{"compound": "AbA BcB CaC AbA BcB CaC AbA BcB-stacked 8-layer WS2", "system": "atomic planes listed from the bottom, A/B/C for anions and a/b/c for cations", "method": "r2SCAN+rVV10", "vdW gap d_vdW between layers 1 and 2 from the bottom (atomic plane to atomic plane) [Å]": 3.132, "vdW gap d_vdW between layers 2 and 3 from the bottom (atomic plane to atomic plane) [Å]": 3.123, "vdW gap d_vdW between layers 3 and 4 from the bottom (atomic plane to atomic plane) [Å]": 3.120, "vdW gap d_vdW between layers 4 and 5 from the bottom (atomic plane to atomic plane) [Å]": 3.120, "vdW gap d_vdW between layers 5 and 6 from the bottom (atomic plane to atomic plane) [Å]": 3.120, "vdW gap d_vdW between layers 6 and 7 from the bottom (atomic plane to atomic plane) [Å]": 3.122}
{"compound": "van der Waals stack of 5 WSe2 sheets in the order AbA, BcB, AbA, CaC, AbA", "system": "atomic planes listed from the bottom, A/B/C for anions and a/b/c for cations", "method": "optB86b-vdW", "remark": "not checked against measurements", "vdW gap d_vdW between layers 1 and 2 from the bottom (atomic plane to atomic plane) [Å]": 3.197, "vdW gap d_vdW between layers 2 and 3 from the bottom (atomic plane to atomic plane) [Å]": 3.197, "vdW gap d_vdW between layers 3 and 4 from the bottom (atomic plane to atomic plane) [Å]": 3.198, "vdW gap d_vdW between layers 4 and 5 from the bottom (atomic plane to atomic plane) [Å]": 3.199}
{"compound": "5-layer stack of BN in Ab Bc Ca Bc Ab stacking", "system": "atomic planes listed from the bottom, A/B/C for anions and a/b/c for cations", "method": "rev-vdW-DF2", "remark": "not checked against measurements", "vdW gap d_vdW between layers 1 and 2 from the bottom (atomic plane to atomic plane) [Å]": 3.272, "vdW gap d_vdW between layers 2 and 3 from the bottom (atomic plane to atomic plane) [Å]": 3.261, "vdW gap d_vdW between layers 3 and 4 from the bottom (atomic plane to atomic plane) [Å]": 3.261, "vdW gap d_vdW between layers 4 and 5 from the bottom (atomic plane to atomic plane) [Å]": 3.272}
{"compound": "5-layer stack of MoS2 in AbA BaB CbC BaB AbA stacking", "system": "atomic planes listed from the bottom, A/B/C for anions and a/b/c for cations", "method": "r2SCAN+rVV10", "vdW gap d_vdW between layers 1 and 2 from the bottom (atomic plane to atomic plane) [Å]": 3.117, "vdW gap d_vdW between layers 2 and 3 from the bottom (atomic plane to atomic plane) [Å]": 3.091, "vdW gap d_vdW between layers 3 and 4 from the bottom (atomic plane to atomic plane) [Å]": 3.091, "vdW gap d_vdW between layers 4 and 5 from the bottom (atomic plane to atomic plane) [Å]": 3.117}